First-principles data

crystal & symmetry & system & method & bond length d of the most stretched W–W pair at a tensile strain of 27.5% [angstrom] & bond length d of the most stretched W–W pair at a tensile strain of 30% [angstrom] \\
\hline
W & Im-3m & under a constant hydrostatic tension of 2 GPa, in tension along [111], other stresses relaxed, stress and strain counted from the hydrostatic state & DFT-r2SCAN & 3.504 & 3.573 \\